Simulation summary

Task: estimate the DFT (PBE) result for Co1 Pd1 (P-6m2, No. 187).
Answer: density of states within about 0.2 eV of the Fermi level 1.058 states/eV per atom, mean Fermi velocity 3.264 10⁵ m/s, spin polarisation near the Fermi level -74.02 %, largest spin moment on one atom 2.042 μB, Drude plasma energy (mean over directions) 6.209 eV and Drude plasma energy (in the basal plane) 6.328 eV
When Co1 Pd1 (phase not stated) is measured, the ordered moment is 1.97 μB (for Co, neutron diffraction).

Task: estimate the RPBE result for TiWSi (P-62m).
Answer: density of states within about 0.2 eV of the Fermi level 0.918 states/eV per atom